First-principles data

Q: What does rev-vdW-DF2//r2SCAN+rVV10 give for the reaction O-H* + HfCp(NMe2)3 → O-Hf(C5H5)(NMe2)2* + HNMe2 (HfCp(NMe2)3 = (cyclopentadienyl)tris(dimethylamido)hafnium) at a full inhibitor layer of (dimethylamino)trimethylsilane (bound by SiMe3(NMe2) + H* → SiC3H9* + C2H7N; 2.8 per nm²), less one molecule per cell, on amorphous SiO2 with 4.1 OH per nm² (1.45 nm² cell) (remark: not checked against measurements; one patch of a glass that a learned potential made; the slab has a lower form)?
A: The transition-state energy (relative to the separated reactants) is -0.44 eV, the activation barrier (from the adsorbed state) is 0.25 eV, the shift of the transition-state energy by the inhibitor (inhibited less uninhibited surface, each at its best site) is 1.02 eV, the reaction energy (from the separated reactants to the adsorbed products) is -0.77 eV and the reaction energy (from the separated reactants to the separated products) is -0.85 eV.

Q: What does rev-vdW-DF2//r2SCAN+rVV10 give for the reaction [C5H7O2]* + HfCl4 → Cl* + [C5H7O2]HfCl3* at a full inhibitor layer of acetylacetone (enol) (bound by Hacac + OH* → C5H7O2* + H2O; 2.0 per nm²), less one molecule per cell, on a-TiO2 (4.1 OH/nm²) (slab cell with a surface area of 1.46 nm²) (remark: not checked against measurements; from a constrained structure, not a true saddle; one patch of a glass that a learned potential made)?
A: The transition-state energy (relative to the separated reactants) is -0.80 eV and the activation barrier (from the adsorbed state) is 0.55 eV.

Q: What does r2SCAN on r2SCAN+rVV10 geometries give for the reaction Si-O + HCl → Si-Cl + H-O of one molecule with one Si-O bond in porous OSG (SiCOH) network of composition Si27C18O45H54 with three Si atoms for every two methyl groups (at a typical Si–O–Si linkage of 150°, breaking bond 1.62 Å, target Si bonded to 3 O and 1 C, leaving O to 2 Si) (remark: barely checked against measurements; the glass is a bond-switching model; probably about 0.2 eV too low, to judge by coupled cluster on molecules)?
A: The transition-state energy (relative to the free gas and the empty glass) is 1.35 eV and the activation barrier (from the molecule's lowest state beside the bond) is 1.59 eV.

Q: What does optB88-vdW//r2SCAN+rVV10 give for the reaction Ru(tmm)(CO)3 → Ru(tmm)(CO)2* + CO (Ru(tmm)(CO)3 = tricarbonyl(trimethylenemethane)ruthenium) at a full inhibitor layer of acetylacetone (enol) (bound by Hacac + OH* → C5H7O2* + H2O; 3.6 per nm²), less one molecule per cell, on amorphous Al2O3 with 7.2 OH per nm² (1.11 nm² cell) (remark: not checked against measurements; an unconfirmed saddle; one patch of a glass that a learned potential made; the slab has a lower form)?
A: The transition-state energy (relative to the separated reactants) is 1.46 eV, the activation barrier (from the adsorbed state) is 2.07 eV and the shift of the transition-state energy by the inhibitor (inhibited less uninhibited surface, each at its best site) is 0.90 eV.

Task: estimate the r2SCAN on r2SCAN+rVV10 geometries result for the reaction Si-H + H2 → Si-H + H2 of one molecule with one Si-H bond in a-SiC:H with 42 at.% H (modeled as Si40C44H60) (cleavage of one 1.47 Å bond chosen for a low-lying transition state, between an attacked Si bonded to 1 H and 3 C and a leaving H bonded to 1 Si) (remark: barely checked against measurements; the glass is a bond-switching model; other bonds change too; probably about 0.2 eV too low, to judge by coupled cluster on molecules).
Answer: transition-state energy (relative to the free gas and the empty glass) 2.41 eV and activation barrier (from the molecule's lowest state beside the bond) 2.31 eV

Q: What does r2SCAN+rVV10 give for the reaction Mo(C6H6)2 → Mo(C6H6)* + C6H6* on bare W(110) (1.13 nm² cell) (remark: this method missed its lab check on barriers; a higher saddle may lie on the way; a structure isn't fully relaxed; crowded by its periodic images)?
A: The transition-state energy (relative to the separated reactants) is -3.70 eV.

Task: estimate the r2SCAN+rVV10 result for the reaction O-H* + MoCl5 → O-MoCl4* + HCl at a full inhibitor layer of aniline (bound by aniline + OH* → C6H6N* + H2O; 4.2 per nm²) on Cu2O(100) with 5.6 bridging OH per nm² (a model of copper's native oxide) (1.43 nm² cell) (remark: not checked against measurements).
Answer: transition-state energy (relative to the separated reactants) 1.27 eV, shift of the transition-state energy by the inhibitor (inhibited less uninhibited surface, each at its best site) 3.51 eV, reaction energy (from the separated reactants to the adsorbed products) -0.17 eV and reaction energy (from the separated reactants to the separated products) 0.13 eV

Q: What does r2SCAN on r2SCAN+rVV10 geometries give for the reaction Si-N + H2 → Si-H + H-N of one molecule with one Si-N bond in a-SiOCN (11 at.% H, Si40O40N18C10H14 supercell) (lowest-lying among such bonds considered) (remark: barely checked against measurements; the glass is a bond-switching model; probably about 0.2 eV too low, to judge by coupled cluster on molecules)?
A: The transition-state energy (relative to the free gas and the empty glass) is 1.86 eV.

Q: What does ωB97M-V//r2SCAN+rVV10 give for the reaction O-[C3H9Si]* + Hf(MeCp)2Me2 → O-Hf(MeCp)2Me* + [C3H9Si]Me (Hf(MeCp)2Me2 = dimethylbis(methylcyclopentadienyl)hafnium) at a full inhibitor layer of (dimethylamino)trimethylsilane (bound by SiMe3(NMe2) + H* → SiC3H9* + C2H7N; 2.5 per nm²), less one molecule per cell, on a-HfO2 (6.7 OH/nm²) (slab cell with a surface area of 1.19 nm²) (remark: not checked against measurements; a higher saddle may lie on the way; an unconfirmed saddle; one patch of a glass that a learned potential made)?
A: The transition-state energy (relative to the separated reactants) is 2.12 eV and the activation barrier (from the adsorbed state) is 3.37 eV.

Task: estimate the r2SCAN+rVV10 result for the reaction MoCp2H2 → MoH2(C5H5)* + C5H5* (MoCp2H2 = bis(cyclopentadienyl)dihydridomolybdenum) at a full inhibitor layer of acetic acid (bound by AcOH → C2H3O2* + ½ H2; 5.6 per nm²) on bare TiN(100) (1.78 nm² cell) (remark: not checked against measurements; from a constrained structure, not a true saddle).
Answer: transition-state energy (relative to the separated reactants) 4.31 eV, activation barrier (from the adsorbed state) 4.86 eV and shift of the transition-state energy by the inhibitor (inhibited less uninhibited surface, each at its best site) 6.38 eV

Q: What does rev-vdW-DF2//r2SCAN+rVV10 give for the reaction Hf(NMe2)4 → C8H23HfN4* + H* (by C-H scission; Hf(NMe2)4 = tetrakis(dimethylamido)hafnium) at a full inhibitor layer of trimethoxy(propyl)silane (bound by Si(nPr)(OMe)3 → SiC6H15O3* + ½ H2; 1.8 per nm²), less one molecule per cell, on bare Pt(111) (1.67 nm² cell) (remark: not checked against measurements)?
A: The transition-state energy (relative to the separated reactants) is -1.89 eV, the activation barrier (from the adsorbed state) is 0.84 eV, the shift of the transition-state energy by the inhibitor (inhibited less uninhibited surface, each at its best site) is 0.87 eV and the reaction energy (from the separated reactants to the adsorbed products) is -2.71 eV.

Task: estimate the optB88-vdW//r2SCAN+rVV10 result for the reaction [C4H4N]* + Hf(NMe2)4 → NMe2* + [C4H4N]Hf(NMe2)3* (Hf(NMe2)4 = tetrakis(dimethylamido)hafnium) at a full inhibitor layer of pyrrole (bound by pyrrole → C4H4N* + ½ H2; 4.0 per nm²), less one molecule per cell, on bare Cu(111) surface (slab cell with a surface area of 1.48 nm²) (remark: not checked against measurements).
Answer: transition-state energy (relative to the separated reactants) -1.01 eV, activation barrier (from the adsorbed state) 0.35 eV and reaction energy (from the separated reactants to the adsorbed products) -1.53 eV